According to PBEsol+SOC, O$_{2}$Pr$_{2}$Te(100) surface [I4/mmm, No. 139] (5.9 Å film) has a density of electronic states g(E) within roughly 0.2 eV on either side of the Fermi level of 2.469 states/eV per atom, a maximum spin magnetic moment on a single atom of 1.898 Bohr magnetons and a maximum on-site orbital magnetic moment (absolute value) of 1.598 Bohr magnetons.

At the DFT-HSE06 level, CrMn$_{4}$Nb$_{5}$(110) surface [P4/mmm, No. 123] (6.4 Å film) shows a density of electronic states g(E) within roughly 0.2 eV on either side of the Fermi level of 0.494 states/eV per atom, a spin polarisation in the vicinity of the Fermi level of -22.74 % and a maximum spin magnetic moment on a single atom of 3.628 Bohr magnetons.

At the DFT-PBEsol level, Ba$_{2}$EuO$_{6}$Re(110) surface [Fm-3m, No. 225] (6.0 Å film) (remark: not the ground state) shows a density of electronic states g(E) within roughly 0.2 eV on either side of the Fermi level of 0.505 states/eV per atom, a spin polarisation in the vicinity of the Fermi level of 71.27 % and a maximum spin magnetic moment on a single atom of 6.454 Bohr magnetons.

At the DFT-HSE06 level, Ag$_{4}$ScY [P4/mmm, No. 123] shows a density of electronic states g(E) within roughly 0.2 eV on either side of the Fermi level of 0.337 states/eV per atom.

At the MS-B86bl level, In3PSb2 [P-3m1] (remark: doubtful) shows a density of electronic states g(E) within roughly 0.2 eV on either side of the Fermi level of 0.437 states/eV per atom.

According to DFT-r2SCAN, hR24-B$_{3}$W(10-10) surface [R-3m, No. 166] (7.5 Å film) has a density of electronic states g(E) within roughly 0.2 eV on either side of the Fermi level of 0.289 states/eV per atom.

At the BLYP level, Al$_{4}$Fe$_{5}$Si [P4/mmm, No. 123] shows a density of electronic states g(E) within roughly 0.2 eV on either side of the Fermi level of 1.018 states/eV per atom, a spin polarisation in the vicinity of the Fermi level of -49.00 % and a maximum spin magnetic moment on a single atom of 0.711 Bohr magnetons.

At the DFT-r2SCAN level, the (110) surface of TaNi2Al [Fm-3m] (12.6 Å film) shows a density of electronic states g(E) within roughly 0.2 eV on either side of the Fermi level of 0.602 states/eV per atom.

According to DFT-PBEsol, CNNb$_{2}$(11-20) surface [P6$_{3}$/mmc, No. 194] (7.8 Å film) has a density of electronic states g(E) within roughly 0.2 eV on either side of the Fermi level of 0.561 states/eV per atom.

According to r2SCAN+SOC, BaCaZn(010) surface [C2/m, No. 12] (8.9 Å film) has a density of electronic states g(E) within roughly 0.2 eV on either side of the Fermi level of 1.028 states/eV per atom.

At the DFT-HSE06 level, a (11-20) film of HfAgZn (about 9 Å thick, with Au for the outermost Ag) shows a density of electronic states g(E) within roughly 0.2 eV on either side of the Fermi level of 0.710 states/eV per atom.

At the DFT (LDA) level, CMgTi$_{2}$(11-20) surface [R3m, No. 160] (7.7 Å film) shows a density of electronic states g(E) within roughly 0.2 eV on either side of the Fermi level of 0.920 states/eV per atom.

At the DFT-HSE06 level, a (10-10) film of Zr3C2N (about 8 Å thick ({211} on the underlying cubic axes), with O for the outermost C) shows a density of electronic states g(E) within roughly 0.2 eV on either side of the Fermi level of 0.351 states/eV per atom.

At the DFT-HSE06 level, Co$_{2}$GaGe [Fm-3m, No. 225] shows a density of electronic states g(E) within roughly 0.2 eV on either side of the Fermi level of 0.253 states/eV per atom, a spin polarisation in the vicinity of the Fermi level of -7.42 % and a maximum spin magnetic moment on a single atom of 1.081 Bohr magnetons.

At the r2SCAN+rVV10 level, CaIr$_{2}$Sn$_{2}$(110) surface [P4/nmm, No. 129] (4.4 Å film) (remark: doubtful) shows a density of electronic states g(E) within roughly 0.2 eV on either side of the Fermi level of 0.426 states/eV per atom.

According to WC, the (110) surface of AgSnBi [I4mm] (11.9 Å film) has a density of electronic states g(E) within roughly 0.2 eV on either side of the Fermi level of 0.395 states/eV per atom.